Mg2Cd2Se2TeS in P1; r²SCAN+D3(BJ); cell volume per atom: 27.7 Å³ per atom